Computed values

Crystal	Symmetry	Case	Functional	Result
GaBAs2	P3m1	+2.4% biaxial strain in the (0001) plane, other dimensions held	DFT-PBEsol	strain energy Es 13.54 meV/atom; average in-plane stress (σxx + σyy)/2 (tensile > 0) 4.768 GPa
Sr2Sb2O2S3	#12	+2.4% biaxial strain in the (001) plane	MACE-MPA-0 (machine-learned potential)	strain energy Es 7.054 meV/atom; average in-plane stress (σxx + σyy)/2 (tensile > 0) 2.017 GPa
2H-WSe2	P63/mmc	-3% uniaxial strain along [11-20]	r2SCAN+D3(BJ)	strain energy Es 12.33 meV/atom; stress along the uniaxial loading direction (positive for tension) -6.584 GPa
InGa2P3	#36	+1.2% biaxial strain in the (100) plane	GFN1-xTB (tight binding)	strain energy Es 2.922 meV/atom; average in-plane stress (σxx + σyy)/2 (tensile > 0) 1.673 GPa